Calculated properties

Calculations on Ni$_{4}$Si$_{4}$Zr$_{3}$ (Immm) with PET-OMat-S (machine-learned potential) yield a Debye temperature Θ$_{D}$ from the average sound velocity of 533.4 K. Calculations on KNbO$_{9}$Rb$_{2}$Ta$_{2}$ (P3m1) with MACE-MPA-0 (machine-learned potential) yield a Debye temperature Θ$_{D}$ from the average sound velocity of 323.2 K.